Simulation summary

| Compound | Theory | Remark | E_seg relative to the most stable bulk Rh site (negative = bound) [eV] |
|---|---|---|---|
| C migration along the fcc Rh Σ11 (113)[1-10] symmetric tilt GB | r²SCAN | this method missed its lab check | -0.30 |